Simulation summary

At the r2SCAN+rVV10 level, C4H10BClN2O [P-1] shows a bulk over shear modulus of 1.71, a longitudinal sound speed of 3.93 km/s, a transverse sound speed of 2.25 km/s, a mean sound speed of 2.50 km/s, a Debye temperature of 352 K and a minimum lattice thermal conductivity of 1.0 W/(m K).
According to r²SCAN, CoGa5Ni4 [P4/mmm, #123] (remark: metallic, and in good metals electrons carry most of the heat) has a bulk over shear modulus of 2.93, a longitudinal sound speed of 5.37 km/s, a transverse sound speed of 2.60 km/s, a mean sound speed of 2.92 km/s, a Debye temperature of 381 K and a minimum lattice thermal conductivity of 1.1 W/(m K).
At the r2SCAN+rVV10 level, Bi2PSr2Y2 [I4/mmm, #139] (remark: metallic, and in good metals electrons carry most of the heat) shows a bulk over shear modulus of 1.75, a longitudinal sound speed of 3.76 km/s, a transverse sound speed of 2.14 km/s, a mean sound speed of 2.38 km/s, a Debye temperature of 220 K and a minimum lattice thermal conductivity of 0.43 W/(m K).
According to r²SCAN, LiO4Rb2V [Cmc21, #36] has a bulk over shear modulus of 3.98, a longitudinal sound speed of 3.75 km/s, a transverse sound speed of 1.63 km/s, a mean sound speed of 1.84 km/s, a Debye temperature of 213 K and a minimum lattice thermal conductivity of 0.59 W/(m K).
At the r²SCAN level, Fe3Ni2Pd [Cmmm] (remark: metallic, and in good metals electrons carry most of the heat) shows a bulk over shear modulus of 2.43, a longitudinal sound speed of 5.68 km/s, a transverse sound speed of 2.93 km/s, a mean sound speed of 3.28 km/s, a Debye temperature of 426 K and a minimum lattice thermal conductivity of 1.2 W/(m K).
According to r2SCAN+rVV10, La4S2SbSe [P2/m, #10] (remark: metallic, and in good metals electrons carry most of the heat) has a bulk over shear modulus of 1.83, a longitudinal sound speed of 4.63 km/s, a transverse sound speed of 2.61 km/s, a mean sound speed of 2.90 km/s, a Debye temperature of 283 K and a minimum lattice thermal conductivity of 0.59 W/(m K).
At the r²SCAN level, Lu2O5Zr [Cmcm, #63] shows a bulk over shear modulus of 2.77, a longitudinal sound speed of 5.70 km/s, a transverse sound speed of 2.82 km/s, a mean sound speed of 3.16 km/s, a Debye temperature of 382 K and a minimum lattice thermal conductivity of 1.0 W/(m K).
According to r²SCAN, La2CuSbS5 [Ima2] has a bulk over shear modulus of 1.81, a longitudinal sound speed of 4.62 km/s, a transverse sound speed of 2.61 km/s, a mean sound speed of 2.90 km/s, a Debye temperature of 310 K and a minimum lattice thermal conductivity of 0.70 W/(m K).